InSiTe3, atomically thin sheet, biaxially strained in plane by +3% / TASK / ionisation energy: 5.72 eV
SnS2, atomically thin sheet, biaxially strained in plane by +2.4% / PBEsol / ionisation energy: 6.91 eV